Computed values

According to r2SCAN+rVV10, Rb2TiTe5 (I4/mcm) has a volume of 36.7 Å³/atom.

According to rev-vdW-DF2, Bi<sub>2</sub>(CO<sub>3</sub>)F<sub>4</sub> (Ama2, no. 40) has a volume of 13.2 Å³/atom.

According to r2SCAN+rVV10, SnAs<sub>2</sub> (Pbam, no. 55) has a volume of 27.1 Å³/atom.

According to r2SCAN meta-GGA, Hf2AuC (P63/mmc) has a volume of 16.4 Å³/atom.